First-principles data

PET-MAD-S 1.6 (machine-learned potential) run on rhombohedral As4 B2 Ga3 N1 (R3m) finished: formation energy from the elements = -0.08 eV atom⁻¹
hybrid DFT (HSE06) run on orthorhombic Ca1 Cd1 Cu4 O6 (Pmm2), (100)-plane biaxial strain: +1.5% finished: calculated band gap = 0.00 eV
Stillinger-Weber (force field) run on Hg7Se2Te5 (R3m) (remark: without LO-TO splitting) finished: highest phonon wavenumber at q = 0 (without LO–TO splitting) = 203 cm^-1
DFT (r2SCAN) run on trigonal Ba1 Ge2 Y1 Zn2 (P-3m1), constrained to the BaCaZn2Ge2 lattice (remark: doubtful) finished: c-axis Drude plasma frequency = 1.298 eV, out-of-plane (c-axis) ρλ product = 74.92 10⁻¹⁶ Ω m²
PET-OMAD-S (machine-learned potential) run on SrLaAgSSe2 (Cmcm) finished: bulk modulus = 44 GPa
rVV10 run on trigonal Pt1 S1 Se7 Zr3 (P3m1) (remark: without LO-TO splitting) finished: highest phonon wavenumber at q = 0 (without LO–TO splitting) = 295 cm^-1
DD-RSH-CAM run on tetragonal O1 Po1 Sr2 (P4/nmm) finished: calculated band gap = 3.09 eV
DD-RSH-CAM run on rhombohedral Mg1 Se1 (R3m) finished: calculated minimum direct energy gap = 4.298 eV [experimental value: Mg1 Se1 (zinc blende, F-43m): band gap 4.05 eV (300 K)]
DFT (PBEsol) run on tetragonal Co8 Pd1 (I4/mmm), (001)-plane biaxial strain: +3% finished: lowest zone-centre optic mode frequency (negative when imaginary) = 128.2 cm^-1
MS1 run on triclinic Al1 Au1 In2 P2 Sb2 (P1), constrained to the In2GaAlSb2P2 lattice finished: DOS within ~0.2 eV of EF = 0.565 states/eV per atom
DFT-LDA run on KHS (P21/m) (remark: doubtful: it relaxed to a cell whose proportions differ from the given one's by over 8%; without LO-TO splitting) finished: highest phonon wavenumber at q = 0 (without LO–TO splitting) = 2570 cm^-1
SCAN+rVV10 run on trigonal K1 S1 Tl1 (P3m1) finished: atomic volume = 30.8 A^3/atom
hybrid DFT (HSE06) run on monoclinic Pb5 Sr1 Te6 (C2/m), at 4.5 GPa finished: calculated band gap = 1.41 eV
DFT (PBEsol) run on monoclinic Br1 S4 Sb2 Sc1 (C2/m) (remark: doubtful: it relaxed to a cell whose proportions differ from the given one's by over 8%) finished: transverse acoustic velocity vT in polycrystalline form = 2.032 km s⁻¹, Debye temperature (elastic) = 235.5 K
DFT (r2SCAN) run on trigonal silver fulminate (AgNCO) finished: calculated minimum direct energy gap = 3.326 eV
PET-MAD-S 1.6 (machine-learned potential) run on tetragonal Ag1 Cu1 Pb1 Te4 Zn1 (I-4) finished: atomic volume = 31.4 A^3/atom
hybrid DFT (HSE06) run on orthorhombic Al1 Fe2 Zr2 (Immm), uniaxial [100] strain of -3% finished: atomic volume = 15.8 A^3/atom
MACE-MPA-0 (machine-learned potential) run on PdAu2InSb (P3m1) (remark: doubtful: it relaxed to a cell whose proportions differ from the given one's by over 8%) finished: formation energy from the elements = -0.17 eV atom⁻¹
mBEEF run on rhombohedral Cu1 In1 La1 Pd1 (R3m) (remark: doubtful: it includes the strain energy of another functional's geometry) finished: formation energy from the elements = -0.61 eV atom⁻¹
GFN1-xTB (tight binding) run on trigonal As1 Ga4 P2 Sb1 (P3m1) finished: bulk modulus = 62 GPa
hybrid DFT (HSE06) run on orthorhombic O4 Si1 Zn2 (Cmc21) finished: formation energy from the elements = -1.91 eV atom⁻¹ [experimental value: O4 Si1 Zn2 (R-3): formation enthalpy -1636.7 kJ/mol (298 K)]
DFT (r2SCAN) run on BaHfF6 (R-3m) finished: static dielectric constant κ = 11.3
DFT (PBEsol) run on tetragonal Na2 Sn1 Te4 Zn1 (I-4) finished: bulk modulus = 19 GPa
DFT (PBEsol) run on orthorhombic Al1 H1 I1 (Immm) (remark: doubtful) finished: static dielectric constant κ = 42.7